## amorphous SiO2 with 4.1 OH per nm², carrying the product of O-H* + Mo(PhEt)2 → O-Mo(PhEt)(PhEt·H)*, reaction Mo(PhEt)(PhEt·H)* + H2 → Mo(PhEt·H)(H2)* + PhEt (with the co-reactant's H-H bond parted), supercell area 1.45 nm², p_gas = 10 Pa
transition-state theory on ωB97M-V//r²SCAN+rVV10 results
remark: not checked against measurements; a lower path may exist; one patch of a glass that a learned potential made; the precursor's own reaction is doubtful; the slab has a lower form; with estimated vibrations
log10 of the rate constant of the reaction from the adsorbed state in s⁻¹ (250 °C): -0.4

## clean molybdenum (110) surface, reaction [C5H13O2Si]* + Ru(tmm)(CO)3 → [C5H13O2Si]Ru(tmm)(CO)2* + CO (Ru(tmm)(CO)3 = tricarbonyl(trimethylenemethane)ruthenium) at a full inhibitor layer of trimethoxy(propyl)silane (bound by Si(nPr)(OMe)3 → SiC5H13O2* + CH2O* + ½ H2; 2.0 per nm²), supercell area 1.54 nm², p_gas = 10 Pa
transition-state theory on rev-vdW-DF2//r²SCAN+rVV10 results
remark: not checked against measurements; from a constrained structure, not a true saddle; with estimated vibrations
log10 of the rate constant of the reaction from the adsorbed state in s⁻¹ (250 °C): -7.7

## amorphous Al2O3 with 7.2 OH per nm², reaction Mo(CO)6 → Mo(CO)5* + CO at a full inhibitor layer of aniline (bound by aniline + OH* → C6H6N* + H2O; 4.5 per nm²), 1.11 nm² cell, gas at 10 Pa
transition-state theory on rev-vdW-DF2//r²SCAN+rVV10 results
remark: not checked against measurements; from a constrained structure, not a true saddle; one patch of a glass that a learned potential made; the slab has a lower form; with estimated vibrations
log10 of the rate constant of the reaction from the adsorbed state in s⁻¹ (250 °C): -63.6

## bare Cu(111), reaction Hf(NMe2)4 → C8H23HfN4* + H* (by C-H scission; Hf(NMe2)4 = tetrakis(dimethylamido)hafnium) at a full inhibitor layer of 1-octanethiol (bound by OctSH → C8H17S* + ½ H2; 6.1 per nm²), 1.48 nm² cell, gas at 10 Pa
transition-state theory on rev-vdW-DF2//r²SCAN+rVV10 results
remark: not checked against measurements; a structure isn't fully relaxed; a surface atom is drawn up, over an unknown barrier; from a constrained structure, not a true saddle; its electronic state is in doubt; with estimated vibrations
log10 of the rate constant of the reaction from the adsorbed state in s⁻¹ (250 °C): -32.6

## amorphous HfO2 with 6.7 OH per nm², reaction TiCl4 → TiCl3* + Cl*, 1.19 nm² cell, gas at 10 Pa
transition-state theory on ωB97M-V//r²SCAN+rVV10 results
remark: r2SCAN+rVV10 missed its lab check on sticking probabilities; a lower path may exist; a proton moves first, over the path's highest saddle; includes a surface proton's move; one patch of a glass that a learned potential made; other bonds change too; the adsorbed molecule has a nearly broken bond
log10 of the rate constant of the reaction from the adsorbed state in s⁻¹ (250 °C): 6.7

## amorphous Si3N4 with surface densities of 4.3 NH2 and 4.3 NH per nm², reaction [C2H3O2]* + MoO2Cl2 → Cl* + [C2H3O2]MoO2Cl at a full inhibitor layer of acetic acid (bound by AcOH + NH2* → C2H3O2* + NH3; 4.3 per nm²), supercell area 1.16 nm², p_gas = 10 Pa
transition-state theory on optB88-vdW//r²SCAN+rVV10 results
remark: not checked against measurements; from a constrained structure, not a true saddle; its edge-sharing tetrahedra may be unusually reactive; one patch of a glass that a learned potential made; the slab has a lower form; with estimated vibrations
log10 of the rate constant of the reaction from the adsorbed state in s⁻¹ (400 °C): -1.7

## clean ruthenium (10-10) surface, reaction MoO2Cl2 → MoOCl2* + O*, supercell area 0.92 nm², p_gas = 10 Pa
transition-state theory on optB88-vdW//r²SCAN+rVV10 results
remark: r2SCAN+rVV10 missed its lab check on sticking probabilities; a higher saddle may lie on the way; its electronic state is in doubt; r2SCAN+rVV10's magnetism here may be an artefact; with estimated vibrations
log10 of the rate constant of the reaction from the adsorbed state in s⁻¹ (250 °C): 6.3

## clean tungsten (110) surface, reaction MoO2Cl2 → MoO2Cl* + Cl* at a full inhibitor layer of butanal (bound by butanal → C4H7O* + ½ H2; 4.0 per nm²), less one molecule per cell,, supercell area 1.48 nm², p_gas = 10 Pa
transition-state theory on optB88-vdW//r²SCAN+rVV10 results
remark: not checked against measurements; an unconfirmed saddle; with estimated vibrations
log10 of the rate constant of the reaction from the adsorbed state in s⁻¹ (400 °C): 11.7

## amorphous Ta2O5 surface with an OH density of 4.7 nm⁻², reaction AcOH → OAc* + H* (by O-H scission; AcOH = acetic acid), supercell area 1.27 nm², p_gas = 10 Pa
transition-state theory on ωB97M-V//r²SCAN+rVV10 results
remark: r2SCAN+rVV10 missed its lab check on sticking probabilities; one patch of a glass that a learned potential made; the slab has a lower form; with estimated vibrations
log10 of the rate constant of the reaction from the adsorbed state in s⁻¹ (250 °C): 8.4

## amorphous Si2N2O (1.7 NH2/nm², 3.4 OH/nm², 3.4 NH/nm²), reaction N-H* + PH3 → N-PH2* + H2, supercell area 1.18 nm², p_gas = 10 Pa
transition-state theory on rev-vdW-DF2//r²SCAN+rVV10 results
remark: this method missed its lab check on sticking probabilities; its edge-sharing tetrahedra may be unusually reactive; one patch of a glass that a learned potential made; the slab has a lower form
log10 of the rate constant of the reaction from the adsorbed state in s⁻¹ (250 °C): -10.4